Calculated properties

Sr3CdO4 in Pm-3m was studied in PET-OMAD-S (machine-learned potential), where its cell volume per atom equals 15.8 Å^3/atom.